C18H10FeN6Pd (Pnnm) by r²SCAN+rVV10 => hole density of states mass 5.5 m_e, effective density of valence states at 300 K 3.2e+20 per cm³, distance to the next valence band 0.00 eV